{"formula": "HfO2", "sg": "Pca21, orthorhombic", "case": "V_Hf, charge -3, spin 1/2, about C1 symmetry, nucleus: O with 2 Hf at 2.11 to 2.12 Å and 1 O at 2.20 Å, with the most spin", "xc": "HSE06", "remark": "this charge is never the stable one; the electron may be partly the host's own", "p-orbital spin population in the atom's PAW sphere [electrons]": 0.662}
{"formula": "alpha-quartz SiO2", "case": "V_O-F_O complex, charge 0, spin 1/2, about C1 symmetry, nucleus: O with 2 Si at 1.61 Å, 3.47 Å from the atom with the most spin", "xc": "HSE06", "p-orbital spin population in the atom's PAW sphere [electrons]": 0.012}